{"compound": "Y₆TeO₁₂", "space_group": "R3̄, no. 148", "method": "HSE06", "calculated minimum direct band gap [eV]": 5.11, "calculated band gap with SOC [eV]": 4.95, "crystallographic density Dx [g/cm^3]": 5.52, "energy relative to the most stable decomposition products [meV/atom]": -37}
{"compound": "PbPdBr₆", "space_group": "C2/c, no. 15", "method": "HSE06", "calculated minimum direct band gap [eV]": 1.82, "calculated band gap with SOC [eV]": 1.62}